With HSE06 ΔSCF on r2SCAN geometries, we obtain for a hydroxyl's O at interstitial H (charge -1; with two electrons trapped on metals) in non-crystalline Ga-Zn oxide of metal composition Ga:Zn = 5:1 (remark: a learned potential made the glass; some sites may ionize in a larger cell; some sites include a lasting rearrangement of the glass; most sites are probably less stable than at charge +1) a 1σ spread of the O 1s core-level binding-energy shift over 8 sites of 0.75 eV.
With LAK ΔSCF on r2SCAN geometries, we obtain for the O atom (of those within 4 Å) whose 1s level changes most at an O vacancy holding one H (charge +1) in non-crystalline In-Zn oxide of metal composition In:Zn = 2:1 (remark: not checked against measurements; a learned potential made the glass; some sites include a lasting rearrangement of the glass) a 1σ spread of the O 1s core-level binding-energy shift over 6 sites of 0.30 eV.
Calculations on a hydroxyl's O at interstitial H (charge +1) in amorphous In-Ga-Zn-O (In:Ga:Zn = 2:1:1) with r2SCAN ΔSCF (remark: a learned potential made the glass; some sites aren't minima in HSE06; some sites include a lasting rearrangement of the glass) yield a 1σ spread of the O 1s core-level binding-energy shift over 27 sites of 0.35 eV.
Calculations on the O atom (of those within 4 Å) whose 1s level changes most at an O vacancy (charge +2) in In₂O₃ (amorphous) with r2SCAN ΔSCF (remark: not checked against measurements; a learned potential made the glass; some sites aren't minima in HSE06; some sites include a lasting rearrangement of the glass) yield a 1σ spread of the O 1s core-level binding-energy shift over 16 sites of 0.42 eV.
With LAK ΔSCF on r2SCAN geometries, we obtain for a hydroxyl's O at interstitial H (charge -1; with two electrons trapped on metals) in amorphous In-Zn oxide (In:Zn = 1:1) (remark: a learned potential made the glass; most sites may ionize in a larger cell; some sites aren't minima in HSE06; most sites include a lasting rearrangement of the glass; most sites are probably less stable than at charge +1) a 1σ spread of the O 1s core-level binding-energy shift over 16 sites of 0.51 eV.
With r2SCAN ΔSCF, we obtain for the O atom (of those within 4 Å) whose 1s level changes most at an O vacancy holding one H (charge -1; with two electrons trapped on metals) in amorphous InGaZnO₄ with a low mass density of 4.75 g cm⁻³ (remark: not checked against measurements; a learned potential made the glass; some sites may ionize in a larger cell; some sites aren't minima in HSE06; some sites include a lasting rearrangement of the glass; most sites are probably less stable than at charge +1) a 1σ spread of the O 1s core-level binding-energy shift over 24 sites of 0.40 eV.
Calculations on a hydroxyl's O at interstitial H (charge -1; with two electrons trapped on metals) in amorphous In-Zn oxide (In:Zn = 1:5) with HSE06 ΔSCF on r2SCAN geometries (remark: a learned potential made the glass; most sites may ionize in a larger cell; some sites include a lasting rearrangement of the glass; most sites are probably less stable than at charge +1) yield a 1σ spread of the O 1s core-level binding-energy shift over 8 sites of 0.46 eV.
Calculations on a hydroxyl's O at interstitial H (charge +1) in amorphous In-Ga-Zn-O (In:Ga:Zn = 4:1:1) with HSE06 ΔSCF on r2SCAN geometries (remark: a learned potential made the glass; some sites aren't minima in HSE06; some sites include a lasting rearrangement of the glass) yield a 1σ spread of the O 1s core-level binding-energy shift over 16 sites of 0.42 eV.